Computed values

NH₂/Ru(10-10), clean surface, intact molecule, surface coverage 1.09 nm^-2; vdW-DF2; shortest interfacial N-Ru bond, adsorbate N to substrate Ru 2.15 Å